First-principles data

According to N12, K$_2$RbAgOI$_2$ (I4mm) has an elastic constant C11 of 15.32 GPa, an elastic constant C12 of 2.79 GPa, an elastic constant C13 of 5.92 GPa, an elastic constant C33 of 25.81 GPa and an elastic constant C44 of -4.06 GPa. According to PBEsol, Pb$_3$MgO$_4$ (P$\bar{4}$3m) (remark: doubtful: the cell is unstable against strain in DFT) has an elastic constant C11 of 89.57 GPa, an elastic constant C12 of 72.78 GPa and an elastic constant C44 of -49.48 GPa. At the HSEsol level, PdRu$_7$ (Im$\bar{3}$m) (remark: doubtful: the cell is unstable against strain in DFT) shows an elastic constant C11 of 87.06 GPa, an elastic constant C12 of 452.0 GPa and an elastic constant C44 of 209.4 GPa. At the PBEsol level, InIrTiSr (F$\bar{4}$3m) (remark: doubtful: the cell is unstable against strain in DFT) shows an elastic constant C11 of 146.2 GPa, an elastic constant C12 of 90.73 GPa and an elastic constant C44 of -10.60 GPa.